Calculated properties

Within GAM, HgPbSe2 (P-4m2) is found to have a highest Γ-point phonon frequency of the simulation cell of 132.5 cm^-1 and an energy relative to the composition-weighted average of HgSe and PbSe in their F-43m forms of 31.17 meV atom⁻¹.

Within r2SCAN+D3(BJ), TiSnPtS6 (R3) (-2.4% biaxial strain in the (0001) plane) is found to have a lowest optical phonon frequency at Γ (imaginary shown as negative) of -82.35 cm^-1.

Within HSE06, AlZn2Pt (P4/mmm, no. 123) is found to have an average DOS within approximately ±0.4 eV of the Fermi level of 0.223 states/eV per atom.

GdCa2O3 (P-3m1, no. 164) was studied in r²SCAN (remark: not the ground state), where its formation enthalpy equals -3.10 eV atom⁻¹.

Within GGA-PBEsol, Sn2InPtBa (Imm2, no. 44) is found to have an electrical resistivity at 300 K of 30.0 μΩ cm.

CuNb2Si2 (Immm, no. 71) was studied in HSE06, where its average DOS within approximately ±0.2 eV of the Fermi level equals 0.354 states/eV per atom, its VRH shear modulus G equals 113.1 GPa, its aggregate Young's modulus Y (VRH) equals 285.1 GPa, its Poisson's ratio (Voigt–Reuss–Hill average) equals 0.260, its longitudinal sound velocity vl (polycrystalline) equals 7.052 km s⁻¹ and its transverse elastic wave velocity in the polycrystal equals 4.015 km s⁻¹.

Within GGA-PBEsol, BaSeBr (Immm, no. 71) is found to have a static relative permittivity of 7.4.

Within TASK, LaLuCu2O2Te2 (P4mm) is found to have a hole eff. mass (directional harmonic avg.) of 0.470 m_0.